Compound  Space group  Case  Functional  Remark  Result
Ta4NbWP6  #44  neutral vacant P site (next to 2 Nb, 3 Ta and 1 W), supercell size: 36 atoms  r2SCAN+D3(BJ)  -  density of states within about 0.4 eV of the Fermi energy 0.312 states/eV per atom
ZrPd2Sb  #194  -  AM05  -  density of states within about 0.4 eV of the Fermi energy 0.557 states/eV per atom
AgZn4  #139  -  DFT (r2SCAN)  doubtful  density of states within about 0.4 eV of the Fermi energy 0.247 states/eV per atom
Mg2ZrFeRh4  #123  In substitutional on Mg (site 2 of 2), 1 in every 8 substituted  DFT (r2SCAN)  -  density of states within about 0.4 eV of the Fermi energy 0.238 states/eV per atom; spin polarization near the Fermi level 3.50 %; total magnetization of the cell 17.5 Bohr magnetons; maximum local spin moment 3.510 Bohr magnetons
VGa2Al8  #2  Tl substitutional on Ga, 1 in every 6 substituted  mBEEF  -  density of states within about 0.4 eV of the Fermi energy 0.413 states/eV per atom
Ti5Al2CN2  R-3m  Pb substituting for Ti (next to 6 N), 1 in 20  vdW-DF2  -  density of states within about 0.4 eV of the Fermi energy 0.477 states/eV per atom
HfTe  P-6m2  -  hybrid DFT (HSE06)  -  density of states within about 0.4 eV of the Fermi energy 0.124 states/eV per atom
SrLaSi3  #63  neutral vacant Si site (site 2 of 3), supercell size: 30 atoms  r2SCAN+SOC  -  density of states within about 0.4 eV of the Fermi energy 0.443 states/eV per atom
Mg8Pd2Sn3  #65  neutral vacant Mg site (9-fold site), supercell size: 26 atoms  SCAN  -  density of states within about 0.4 eV of the Fermi energy 0.348 states/eV per atom
Ag5Pb2O6  #162  -  TPSS  -  density of states within about 0.4 eV of the Fermi energy 0.108 states/eV per atom
Sc4Ni2ZnGa  #166  Pt substitutional on Ni, 1 in every 8 substituted  DFT-PBEsol  -  density of states within about 0.4 eV of the Fermi energy 0.705 states/eV per atom
ScTiCu4Al2  Fddd  neutral Ti-on-Al antisite, 32-atom cell  DFT (r2SCAN)  -  density of states within about 0.4 eV of the Fermi energy 0.458 states/eV per atom